vanadium disilicide(11-20) surface in P6<sub>2</sub>22, outer planes as cut: VSi2/V2Si2/Si2/VSi2 at depths of 0.0/1.1/1.2/2.3 Å / RPBE//rev-vdW-DF2 (remark: not checked against measurements) / vacuum work function: 4.23 eV [measured: VSi2 (P6222): work function = 3.2 eV (298 K)]
the gas-phase dissociative electron attachment e⁻ + RuCl3(OH) → RuCl2(OH)⁻ + Cl / PBE0-D3(BJ)//ωB97X-D3(BJ) (remark: not checked against measurements) / minimum energy thermochemically required for the reaction at 0 K: -0.35 eV
α-silicon nitride, Mn replacing Si, at the 6c position, 4 × N at ⟨d⟩ = 1.74 Å / r²SCAN with HSE06 band edges (remark: this method missed its lab check on levels) / 0–0 transition energy for hole capture starting from charge state -2: 3.71 eV / lattice relaxation energy for hole capture by the -2 charge state: 0.80 eV / average phonon energy ⟨ħω⟩ for hole trapping at a defect of charge -2: 92 meV / lower limit of the Huang-Rhys parameter for hole capture at q = -2: 8.7 / classical barrier for nonradiative hole capture in charge state -2: 2.63 eV / photoluminescence linewidth at 300 K for recombination of a valence-band hole with the defect in charge state -2: 0.66 eV
hydroxylated monoclinic HfO2(-111), with 2.3 terminal OH and 2.3 bridging OH per nm², reaction O-H* + Ti(OiPr)4 → O-Ti(OiPr)3* + iPrOH (first ligand exchange), 1.31 nm² cell / RPBE//r²SCAN+rVV10 (remark: not checked against measurements) / binding energy before reaction (negative if bound): 0.41 eV / reaction energy with both reactants and products at infinite separation: -0.64 eV / reaction energy excluding product desorption (separated reactants to adsorbed products): 0.94 eV
boron nitride in F-43m, interstitial Zn, 1E20 defects/cc, defect charge +2, free-carrier scattering off / PBEsol (partly with r²SCAN force constants) + T-matrix and Boltzmann transport (remark: the same calculation in r2SCAN missed its lab check on dopants that give free carriers; the defect's scattering is probably a little low; from a small supercell, whose images affect the defect strongly) / average inverse phonon lifetime due to defects at 3 THz: 1.6 ns⁻¹ / average inverse phonon lifetime due to defects at 4 THz: 15 ns⁻¹ / average inverse phonon lifetime due to defects at 6 THz: 180 ns⁻¹ / average inverse phonon lifetime due to defects at 8 THz: 180 ns⁻¹ / average inverse phonon lifetime due to defects at 12 THz: 110 ns⁻¹ / average inverse phonon lifetime due to defects at 16 THz: 190 ns⁻¹
Sn adatom on a free-standing 1T-HfS<sub>2</sub> monolayer containing a single top-layer S vacancy, adsorption site on approach from below / r²SCAN+rVV10 / QTAIM charge of Sn: 0.74 e / shortest Sn-S distance: 2.60 Å / shortest Sn-Hf distance: 3.04 Å
clean (001) face of TiSi<sub>2</sub> in the C54 structure, Mo atom (in ClMoO2; bonded to 2 O and Cl, and to 2 Si and Ti of the surface) of reacted MoO2Cl2 (split into ClMoO2 (on Si and Ti) and Cl (on Ti)), adsorption density 0.64 nm⁻² / PBEsol ΔSCF on r²SCAN+rVV10 geometries (remark: its lab check passed, but had no case like this; the thin slab distorts; the surface is metastable, as it has a lower form; its calibration, in a metal, may not carry over; other products may be lower; less sure for a transition metal in a compound) / Mo 3d5/2 core-level binding energy relative to E<sub>F</sub> (calibrated against one experimental peak): 228.48 eV
α-alumina in R-3c, Cr replacing Al, using elemental reference phases for the atomic chemical potentials / HSE06 (remark: a hybrid suits this metal reservoir poorly; not checked against measurements) / defect formation energy at mid-gap: 2.12 eV / preferred defect charge q with the electron chemical potential at mid-gap: 0.00 e / formation energy at the VBM for charge state +2: 0.42 eV / formation energy at the VBM for charge state +1: 0.63 eV / formation energy at the VBM for charge state 0: 2.12 eV / formation energy at the VBM for charge state -1: 8.05 eV
Si(110):H with one Si–H bond per top-layer atom, reaction Si-H* + AsH3 → Si-AsH2* + H2, simulation cell cross-section 1.25 nm² / r²SCAN+rVV10 / final-state (FS) bond length of the new As–Si bond: 2.40 Å
amorphous phase of HfN, quenched from the melt / PBEsol (remark: a learned potential made the glass) / electronic density of states at the Fermi energy: 0.31 states/(eV atom) / energy above the Fm-3m crystal: 0.501 eV/atom
anatase TiO2 with 2 Zn for Ti and 4 Ta for Ti in 12 formula units, lowest arrangement found, stress-free, space group P-1, the ideal anatase cell's axes a ≤ b / PBEsol on r²SCAN+rVV10 geometries (remark: not checked against measurements) / ⟨Z*<sub>aa</sub>⟩ of Ti: 6.57 e / average Ti Born charge Z* parallel to b: 6.08 e / mean Born effective charge Z*<sub>cc</sub> of Ti: 5.35 e / ⟨Z*<sub>aa</sub>⟩ of O: -2.98 e / average O Born charge Z* parallel to b: -2.97 e / mean Born effective charge Z*<sub>cc</sub> of O: -2.63 e
reactant complex of the gas-phase abstraction Ru(EtCp)2 + H → Ru(cyclo[C(CH2CH2)CHCHCHCH])(EtCp) + H2, spin doublet / PBE0-D3(BJ)//ωB97X-D3(BJ) (remark: not checked against measurements) / H − H(separated reactants) at 298 K: -0.9 kJ/mol